DFT results

compound & case & method & shortest adsorbate–surface H–Cu distance [Å] \\
\hline
SiH2(NEt2)2 adsorbed on bare Cu(111) & non-dissociative adsorption, θ = 0.67 nm⁻² & vdW-DF2 & 1.91 \\